Computed values

formula & system & method & remark & oxygen-17 quadrupolar coupling C_Q [MHz] \\
\hline
a-InGaZnO (In:Ga:Zn = 4:2:3) & O atom (bonded to 2 In, 1 Ga and 1 Zn; 2.83 Å from the defect) at an O vacancy holding two H (charge 0; as two H on metals; the missing O was bonded to 3 In; nearest metals In at 2.0 Å, In at 2.2 Å, In at 2.3 Å, Ga at 3.0 Å and Zn at 3.1 Å) & HSE06 on r²SCAN geometries & such values missed their lab check; a learned potential made the glass & -2.93 \\